Calculations on the etch step (*O)3SiF + Cl(g) → (*O)2SiClF + *O• (Cl• breaking the Si-O back bond, from the Si side) on amorphous SiO2 with 4.1 F per nm² (at a site where one Si atom starts bonded to F at 1.56, O at 1.61, O at 1.62, O at 1.63 Å, 1.45 nm² cell) with transition-state theory on RPBE//r²SCAN+rVV10 (remark: r2SCAN+rVV10 missed its lab check on barriers; one patch of a glass that a learned potential made; one site of one small amorphous model; semilocal DFT tends to lower or remove radicals' barriers; the surface is metastable, as it has a lower form; without the halogen atom's spin-orbit coupling) yield a log10 of the gas-surface reaction rate per open site in s⁻¹ at 1 Torr and 25 °C, gas phase as the initial state of -13.1, a log10 of the gas-surface reaction rate per open site in s⁻¹ at 1 Torr and 250 °C, gas phase as the initial state of -5.9 and a log10 of the gas-surface reaction rate per open site in s⁻¹ at 1 Torr and 600 °C, gas phase as the initial state of -1.9. With HSE06 ΔSCF on r²SCAN+rVV10 geometries, we obtain for an N atom (bonded to 2 C and Zr, and to Hf of the surface; N-C 1.46 to 1.48 Å, N-Zr 2.37 Å, N-surface Hf 2.37 Å) of intact adsorbed ZrCp(NMe2)3 on bare monoclinic-phase HfO2 (-111) substrate (coverage = 0.76/nm2) (remark: not checked against measurements) a core-electron binding-energy shift, N 1s, relative to N bonded to 2 C and Zr in ZrCp(NMe2)3 gas, averaged over 3 such sites of 0.47 eV.